Calculated properties

compound	space group	functional	result	measured
K5IO6	P31m	DFT-r2SCAN	formation energy -1.28 eV per atom	-
monoclinic Hg3 O3 Sc1 Tl3	C2/m, monoclinic	r²SCAN+rVV10	volume 20.8 Å³ per atom	-
monoclinic Li1 Lu5 O12 Ti2	P2_1/c, monoclinic	r²SCANh	density 8.57 g/cm³; energy above competing phases 44 meV/atom	-
orthorhombic Cr1 Li1 Mn1 O4	Imma, orthorhombic	r²SCAN+U	density 4.30 g/cm³; energy above competing phases -44 meV/atom	-
trigonal sodium yttrium tetrafluoride	P3, trigonal	DFT-r2SCAN	density 4.33 g/cm³; energy above competing phases -36 meV/atom; cohesive energy 5.46 eV/atom	NaYF4 (β, fluorite structure, Fm-3m): density = 3.87 g/cm³ (298 K)
monoclinic europium(II) thiosilicate	P2_1, monoclinic	r²SCAN+rVV10	calculated band gap 0.27 eV	-
rhombohedral silver hexachlororhenate(IV)	R-3, rhombohedral	r²SCAN+rVV10	magnetic moment 0.00 μB per atom	-
cubic Co2 Ni1 Si1	Fm-3m, cubic	DFT-r2SCAN	largest atomic moment 1.39 μB; magnetisation 0.90 T; size of the spin polarisation at Fermi level 65 %; lead of parallel spins over the best other order 85 meV per magnetic atom	-